Calculated properties

- cubic Ti₃Sb (titanium antimonide) (Pm3̄m), (111) facet, 4.7-Å-thick slab: LDA (VWN)+SOC average DOS within approximately ±0.2 eV of the Fermi level 1.620 states/eV per atom
- Ag2HgSe2 (C2/m), neutral F interstitial, 35-atom cell: DFT-HSE06 theoretical largest energy gap near the Fermi level 1.435 eV, theoretical HOMO-LUMO gap 0.000 eV
- orthorhombic TaMo₇W intermetallic (Imm2): DFT-r2SCAN atomic volume 15.9 A^3/atom
- hexagonal ZnMoN₂ (zinc molybdenum nitride) (P6₃mc): DFT-r2SCAN (remark: doubtful: the gap is so narrow that the bands may be crossed or inverted) theoretical Eg (direct) 1.472 eV
- Ca4Al3Si (Pmm2), neutral H interstitial, 32-atom cell: sX-LDA average DOS within approximately ±0.4 eV of the Fermi level 0.476 states/eV per atom
- tetragonal CoCu₅Al intermetallic (I4mm), (100) facet, 3.9-Å-thick slab: DFT-HSE06 theoretical band gap 0.00 eV
- CsLaTe2 (R-3m), (11-20) surface, 7.0 Å film: HSEsol ionisation energy 4.33 eV
- orthorhombic Sr₂IrO₃ (strontium iridium oxide) (Immm), (100) facet, 3.6-Å-thick slab: DFT-HSE06 theoretical band gap 0.00 eV
- CsRbAs3 (Fmmm), Sr substituting for Cs, 1 in 6: DFT-PBEsol ΔE_sub 0.20 eV
- Sn3ZnO4 (Amm2): rVV10 (remark: without LO-TO splitting) ω_max(Γ) 495 cm^-1
- orthorhombic Ti₃WMo₂B₄ (titanium tungsten molybdenum boride) (Amm2), neutral nitrogen interstitial, 30-atom simulation cell: DFT-PBEsol average DOS within approximately ±0.4 eV of the Fermi level 0.335 states/eV per atom
- orthorhombic Ba₂AuSn₃ intermetallic (Fmmm), substitutional platinum impurity at the gold site, 1 out of 4: r2SCAN+SOC (remark: doubtful: it includes the strain energy of another functional's geometry) ΔE_sub -0.16 eV